Computed values

TASK on r2SCAN+rVV10 geometries run on parallel-plate capacitor of wurtzite-type Al0.67Sc0.33N(0001) with both Mo(110) plates grounded, 8 cation planes thick, ordered alloy with zigzag chains of the rarer cation, bcc Mo strained to fit the film, abrupt single-domain model, with Al in place of the metal of the electrode's first plane at its top interface (remark: not checked against measurements; an electrode reconstructed; such voltages were far off in lab checks, mostly with the wrong sign) finished: (φn^top − φn^bottom)/e at zero displacement field = -0.19 V
DD-r2SCAN + one-dimensional multiphonon theory with HSE06 coupling run on tetragonal SrTiO3 (I4/mcm), Au on Ti's site, net spin 0 μB at charge -1 and 1 μB at charge -2 (remark: one charge is never the lowest (negative U); depends on the cell's size; may include a distortion of the host itself; from an extrapolated curve; other routes probably dominate; such values missed their lab check badly, and real capture can be far faster) finished: hole capture cross-section σp at 300 K via direct multiphonon emission, defect charge q = -2 before capture = 2.9e-19 cm²
DFT-HSE06 run on rutile germania (P42/mnm, tetragonal), Ir_Ge center, in its lowest form at each charge (remark: not checked against measurements) finished: ΔV_rel (q = -1, EF = EV) = 6.6 Å3, relaxation volume at charge -1, Fermi level at the bottom of the conduction band = -1.9 Å3, rate of change of the formation energy with equibiaxial tensile strain in (001), charge -1, Fermi level at the top of the valence band = -80 meV/%, strain derivative of the defect formation energy under uniaxial tension along [100], charge state -1, Fermi level at the VBM = -22 meV/%
PBEsol ΔSCF on r2SCAN+rVV10 geometries run on clean (10-10)-oriented GaN surface, surface N atom (bonded to 3 Ga, and to Ru of the adsorbate; 0.1 Å below the adsorbate-free surface's top heavy atom) beside reacted RuO4 (split into O3Ru (on Ga and N) and O (on Ga)), coverage 1.01 per nm² (remark: its lab check passed, but had no case like this; other products may be lower) finished: N 1s BE (vs. E_vac of the adsorbate-free surface, one-point calibration to experiment) = 401.90 eV, N 1s BE shift from the substrate signal = -0.18 eV
PBEsol on HSE06 geometries run on diamond-cubic germanium, Zn_i center, at the measured lattice, charge +1, spin 1/2, about Td symmetry, nucleus: Ge with 4 Ge at 2.44 to 2.45 Å, 5.02 Å from the atom with the most spin, mean of 4 alike (remark: probably depends on the cell's size) finished: net unpaired spin inside the atomic Voronoi polyhedron = 0.046 electrons
DFT-HSE06 run on Al2O3/cation-terminated In0.5Ga0.5As(001), Al atom (bonded to 4 O at 1.75 to 1.79 Å; 1.9 Å from the defect's centre; 3.3 Å into the amorphous Al2O3 from the interface) at an O vacancy (charge 0; 1.7 Å into the amorphous Al2O3 from the interface) in a stack (remark: one small model of the interface; the alloy is an ordered stand-in; includes a wider rearrangement of the stack; its carriers may lie in a trap of the stack's own) finished: IAO partial charge on Al in the ground state = 1.33 e
rev-vdW-DF2 run on N diffusion along the coincidence interface of Ir(111) with two sheets of graphene, matched at 13:16 surface cells, rotated by 13.9°, graphene strained by -0.5% and -0.5% (remark: the same calculation in r2SCAN missed its lab check; an idealized interface) finished: Q along [-101] (formation + migration) = 0.90 eV, Q along [1-21] (formation + migration) = 0.90 eV, change in diffusion activation energy from bulk to boundary (direction of lowest activation energy) = -1.16 eV, activation energy in the easiest direction minus the bulk value, plus the segregation energy = -4.04 eV
r2SCAN+rVV10 run on amorphous GeS2, reaction Ge-S + NH3 → Ge-NH2 + H-S of one molecule with one Ge-S bond, at one 2.21 Å bond picked as typical, with the attacked Ge bonded to 4 S, and the leaving S to 2 Ge at an angle of 99° to the bond, before the molecule comes (remark: a learned potential made the glass) finished: Bader charge on Ge at the site of attack = 1.40 e, net Bader charge on the departing S = -0.69 e